HSE06 on r²SCAN geometries gives an O atom (bonded to 1 In, 2 Ga and 1 Zn; 3.44 Å from the defect) at interstitial H (charge +1; as a hydroxyl; nearest metals Zn at 2.2 Å, Ga at 2.4 Å, In at 2.7 Å, Ga at 2.8 Å and In at 2.9 Å) in amorphous InGaZnO₄ (a-InGaZnO₄) (remark: such values missed their lab check; a learned potential made the glass) a C_Q(¹⁷O) of -2.58 MHz.

r2SCAN meta-GGA predicts that an O atom (bonded to 2 In, 1 Ga and 1 Zn; 3.57 Å from the defect) at interstitial H (charge -1; as a hydroxyl; nearest metals In at 2.4 Å, In at 2.5 Å, Ga at 2.9 Å, Ga at 2.9 Å and In at 3.1 Å) in amorphous oxide with a metal composition of In:Ga:Zn = 4:2:3 (remark: such values missed their lab check; a learned potential made the glass; it may ionize in a larger cell; metals trap two of the electrons, and in HSE06 such forms are almost never as stable as charge +1; includes a lasting rearrangement of the glass) has a C_Q(¹⁷O) of 3.30 MHz and an asymmetry parameter of the nuclear quadrupole interaction of 0.75.

HSE06 on r²SCAN geometries predicts that an O atom (bonded to 2 In and 2 Zn; 3.98 Å from the defect) at an O vacancy holding two H (charge 0; as two H on metals; the missing O was bonded to 4 In; nearest metals In at 2.1 Å, In at 2.2 Å, In at 2.2 Å, In at 2.3 Å and Zn at 3.5 Å) in a-InZnO (In:Zn = 1:1) (remark: such values missed their lab check; a learned potential made the glass) has a C_Q(¹⁷O) of 2.89 MHz.

HSE06 on r²SCAN geometries gives an O atom (bonded to 2 In and 1 Zn at 1.93 to 2.12 Å) in amorphous oxide with a metal composition of In:Ga:Zn = 1:1:4 (no defects, quench #1) (remark: such values missed their lab check; a learned potential made the glass) a C_Q(¹⁷O) of 4.91 MHz.